| Crystal | Symmetry | Case | Functional | Remark | Result |
|---|---|---|---|---|---|
| monoclinic InAlBAs3 | Pm | - | DFT-r2SCAN | - | enthalpy of formation -0.14 eV per atom |
| Mn2SeSO8 | Amm2 | - | DFT-r2SCAN | - | enthalpy of formation -1.50 eV per atom |
| monoclinic In4Ga2As3Sb3 | Pm | neutral arsenic-site vacancy (site 3 of 3), supercell size: 24 atoms, reference: pure elements | PET-MAD-S 1.6 (machine-learned potential) | - | ΔE_f 2.73 eV |
| triclinic RbGaBr6 | P1 | tellurium substituting for bromine (site 3 of 6), substitution level 1/18 | DFT-HSE06 | - | calculated gap between the highest occupied and lowest unoccupied levels 1.323 eV; M_tot per cell 1 μB; maximum site-projected spin moment 0.442 μB |
| hexagonal W3PN2 | P-62c | - | vdW-DF2 | doubtful: it includes the strain energy of another functional's geometry | ΔH_mix relative to WN (P-6m2) and WP (P-6m2) 208.4 meV atom⁻¹ |
| rhombohedral V3Ru2Fe2 | R-3m | (0001) facet, 5.9-Å-thick slab | r2SCAN+rVV10 | doubtful | magnetic moment per atom 0.34 μB/atom |
| TiTaNb2C3 | R3m | neutral Ta-on-Ti antisite, 28-atom cell, from the pure elements | DFT-PBEsol | - | ΔE_f 0.26 eV |
| monoclinic Ga3PAs2 | C2 | - | DFT-r2SCAN | - | calculated VBM–CBM gap 1.38 eV |
| Zr2TaMoC4 | P1 | Nb substituting for Ta, 1 in 4 | r2SCAN+SOC | doubtful: it includes the strain energy of another functional's geometry | substitution energy 0.08 eV |
| LiSr2RuO6 | Fm-3m | neutral Li vacancy, 40-atom cell | DFT (LDA) | - | N(E) within ~0.4 eV of E_F 0.438 states/eV per atom |
| trigonal Nb4V2Mo3 | P-3m1 | - | SevenNet-0 (machine-learned potential) | - | mean atomic volume 16.5 Å³ per atom |
| orthorhombic BaCaZnBi2 | Cmc2_1 | - | DFT-PBEsol | - | calculated gap between the highest occupied and lowest unoccupied levels 0.000 eV |